Simulation summary

| Compound | System | Method | Remark | ΔE<sub>TS</sub> relative to the clean surface (gas-phase reference for both) [eV] |
|---|---|---|---|---|
| Al(CH<sub>3</sub>)<sub>2</sub>Cl* → Al(CH<sub>3</sub>)<sub>2</sub>* + Cl* on Al-terminated Al<sub>3</sub>Ti(110) with 10.0 Cl nm⁻² preadsorbed | 1.4 nm² cell | RPBE//rev-vdW-DF2 | the surface itself rearranges; counts from the reactant's rearranged layer; may include a further rebuilding of the surface; the clean surface's value is doubtful | 4.98 |
| reaction Ru(Me-amd)2(CO)2* → Ru(CH3NC(CH3)NCH2)(Me-amd)(CO)2* + H* on Ru(0001) precovered with 23.9 B per nm² | 1.59 nm² cell, Me-amd: N,N'-dimethylacetamidinate | optB88-vdW//rev-vdW-DF2 | the same calculation in rev-vdW-DF2 missed its lab check on clean surfaces' barriers; the saddle has no imaginary mode on a rigid slab; the surface itself rearranges; the search may have missed a lower arrangement of the layer; the clean surface was searched harder than the layer; it binds differently on the clean surface | 2.09 |
| the reaction chd* → cyclo[CH2CHCHCHCHCH]* + H* on Mo(110) precovered with 10.7 O per nm² | 1.12 nm² cell, chd: 1,3-cyclohexadiene | rev-vdW-DF2 | this method missed its lab check on clean surfaces' barriers; the layer has a lower arrangement that the search missed; the layer rearranges into a higher form than its reference, and a lower one may exist | 0.66 |
| reaction RhH(CO)<sub>4</sub>* + O* → RhH(CO)<sub>3</sub>* + CO<sub>2</sub>* on Rh(111) precovered with 10.2 O per nm² | 1.57 nm² cell | r²SCAN+rVV10//rev-vdW-DF2 | the same calculation in rev-vdW-DF2 missed its lab check on clean surfaces' barriers; the barrier may be too high, as the path starts above the reactants' lowest state; the slab's lower magnetic state isn't used; the clean surface's cell may differ in width; the clean surface's value is doubtful | 3.30 |
| chlorine loss from adsorbed TiCl<sub>4</sub> (TiCl<sub>4</sub>* → TiCl<sub>3</sub>* + Cl*) on the Si-terminated C54-TiSi<sub>2</sub>(111) slab carrying 8.8 preadsorbed CH<sub>3</sub>/nm² | 1.36 nm² cell | optB88-vdW//rev-vdW-DF2 | the same calculation in rev-vdW-DF2 missed its lab check on clean surfaces' barriers; the surface itself rearranges; may include a further rebuilding of the surface; it binds differently on the clean surface | 1.55 |
| reaction Ir(MeCp)(cod)* → Ir(cod)* + (MeCp)* on Ir(111) precovered with 5.6 NH per nm² | 1.61 nm² cell, cod: 1,5-cyclooctadiene | RPBE//rev-vdW-DF2 | the layer has a lower arrangement that the search missed; the search may have missed a lower arrangement of the layer; DFT didn't follow the whole path; it binds differently on the clean surface; the clean surface's value is doubtful | 1.36 |
| Si<sub>2</sub>H<sub>6</sub>(a) → SiH<sub>3</sub>SiH<sub>2</sub>(a) + H(a) on Si-terminated t-WSi<sub>2</sub>(112) predosed to a coverage of 8.0 Cl atoms/nm² | 1.24 nm² cell | rev-vdW-DF2 | this method missed its lab check on clean surfaces' barriers; the layer has a lower arrangement that the search missed; the saddle has no imaginary mode on a rigid slab; the surface itself rearranges; may include a further rebuilding of the surface; it binds differently on the clean surface | 0.33 |
| dissociation of adsorbed SiH<sub>4</sub> into adsorbed SiH<sub>3</sub> and H on the Cl-covered, Si-terminated Mo<sub>3</sub>Si(110) surface (8.9 Cl nm⁻²) | 1.35 nm² cell | r²SCAN+rVV10//rev-vdW-DF2 | the same calculation in rev-vdW-DF2 missed its lab check on clean surfaces' barriers; the layer rearranges into a higher form than its reference, and a lower one may exist; it binds differently on the clean surface | 2.14 |